DFT results

We ran r²SCAN with HSE06 band edges on Ca-site Li (Li_Ca) in orthorhombic CaTi2O5 (calcium titanium oxide) (Pbam) (remark: further charges may be stable) and found that its unpaired electron number in the q = +3 state is 0.00, its unpaired electron number in the q = 0 state is 1 and its unpaired electron number in the q = -1 state is 0.00.
When Zr on Sr's site in Sr7Zr(BO3)6 (R-3) (site 3a at 0 0 0) is calculated with r²SCAN with HSE06 band edges, the unpaired electron number in the q = +2 state is 0.00, the unpaired electron number in the q = +1 state is 1 and the unpaired electron number in the q = 0 state is 0.00.
We ran r²SCAN+rVV10 with HSE06 band edges on S-site N (N_S) in monoclinic Ac3Si2S8I (C2/c) (Wyck. 8f, x/a = 0.15, y/b = 0.1, z/c = 0.85) (remark: further charges may be stable) and found that its unpaired electron number in the q = 0 state is 1 and its unpaired electron number in the q = -1 state is 0.00.
When Se-site N (N_Se) in triclinic Nb2Se9 (niobium selenide) (P-1) (Wyckoff position 2i (0.08, 0.84, 0.17)) is calculated with r²SCAN+rVV10 with HSE06 band edges, the unpaired electron number in the q = +1 state is 0.00, the unpaired electron number in the q = 0 state is 1 and the unpaired electron number in the q = -1 state is 0.00.
We ran r²SCAN+rVV10 with HSE06 band edges on S on the Cd site (S_Cd) in rhombohedral Cd4SeS3 (R3m) (Wyck. 3a, frac. coords. 0 0 0.5) (remark: further charges may be stable) and found that its unpaired electron number in the q = +1 state is 1, its unpaired electron number in the q = 0 state is 0.00, its unpaired electron number in the q = -1 state is 1 and its unpaired electron number in the q = -2 state is 0.00.
We ran r²SCAN with HSE06 band edges on O-site Cl (Cl_O) in rhombohedral BaMg3C4O12 (R32) (crystallographic site 9e, x/a = 0.87, y/b = 0, z/c = 0.5) and found that its unpaired electron number in the q = +1 state is 0.00, its unpaired electron number in the q = 0 state is 1 and its unpaired electron number in the q = -1 state is 0.00.
When interstitial Al in sillimanite (Al2SiO5) (Pnma) is calculated with r²SCAN with HSE06 band edges (remark: further charges may be stable), the unpaired electron number in the q = +3 state is 0.00, the unpaired electron number in the q = +2 state is 1, the unpaired electron number in the q = +1 state is 0.00, the unpaired electron number in the q = 0 state is 1 and the unpaired electron number in the q = -2 state is 1.
We ran r²SCAN+rVV10 with HSE06 band edges on In on Cd's site in MgCd3Te4 (P-43m) (remark: further charges may be stable) and found that its unpaired electron number in the q = +1 state is 0.00 and its unpaired electron number in the q = 0 state is 1.
When Se on the Hg site (Se_Hg) in cubic MgHg3Se4 (magnesium mercury selenide) (P-43m) is calculated with r²SCAN+rVV10 with HSE06 band edges, the unpaired electron number in the q = +2 state is 0.00, the unpaired electron number in the q = +1 state is 1 and the unpaired electron number in the q = 0 state is 0.00.
We ran r²SCAN with HSE06 band edges on a vacancy on the Zn sublattice (V_Zn) in monoclinic ZnCu2SiTe3S (Cm) (remark: further charges may be stable) and found that its unpaired electron number in the q = -1 state is 1 and its unpaired electron number in the q = -2 state is 0.00.
When La vacancy in La3ONS2 (C2/m) (site 4i at 0.2 0 0.67) is calculated with r²SCAN with HSE06 band edges, the unpaired electron number in the q = +3 state is 0.00, the unpaired electron number in the q = +2 state is 1, the unpaired electron number in the q = +1 state is 0.00, the unpaired electron number in the q = 0 state is 1, the unpaired electron number in the q = -1 state is 0.00 and the unpaired electron number in the q = -3 state is 0.00.
When a vacancy on the Sb sublattice (V_Sb) in paracostibite cobalt antimony sulfide is calculated with r²SCAN with HSE06 band edges (remark: further charges may be stable), the unpaired electron number in the q = +1 state is 4 and the unpaired electron number in the q = -1 state is 4.
When I-site O (O_I) in α-beryllium iodide is calculated with r²SCAN+rVV10 with HSE06 band edges (remark: further charges may be stable), the unpaired electron number in the q = 0 state is 1 and the unpaired electron number in the q = -1 state is 0.00.
When Ti-site Al (Al_Ti) in monoclinic Pb3ZrTi2O9 (lead zirconium titanium oxide) (Cm) (Wyck. 2a, frac. coords. 0.31 0 0.82) is calculated with r²SCAN with HSE06 band edges, the unpaired electron number in the q = +1 state is 0.00, the unpaired electron number in the q = 0 state is 1 and the unpaired electron number in the q = -1 state is 0.00.
We ran r²SCAN+rVV10 with HSE06 band edges on Be on Al's site in MgAl2S4 (R-3m) (remark: further charges may be stable) and found that its unpaired electron number in the q = 0 state is 1 and its unpaired electron number in the q = -1 state is 0.00.
We ran r²SCAN with HSE06 band edges on a vacancy on the O sublattice (V_O) in orthorhombic Mg2OSe (Pmmn) (remark: further charges may be stable) and found that its unpaired electron number in the q = +2 state is 0.00, its unpaired electron number in the q = +1 state is 1 and its unpaired electron number in the q = 0 state is 0.00.